BEEF-vdW predicts that the point defect V_C (q = 0) (next to 4 Ti and 2 W) in WTiC2 [#25] (32-atom simulation cell) has an average DOS within approximately ±0.4 eV of the Fermi level of 0.735 states/eV per atom. PBEsol gives Ge10SiC [#8] an average DOS within approximately ±0.4 eV of the Fermi level of 0.115 states/eV per atom. rev-vdW-DF2 predicts that the point defect Zn_i (q = 0) in Sr2ZnGa4Ge3 [#115] (40-atom simulation cell) has an average DOS within approximately ±0.4 eV of the Fermi level of 0.330 states/eV per atom. r2SCAN predicts that the point defect Al_Ru (q = 0) (next to 8 Al) in TiRu3Al2 [#123] (24-atom simulation cell) has an average DOS within approximately ±0.4 eV of the Fermi level of 0.397 states/eV per atom.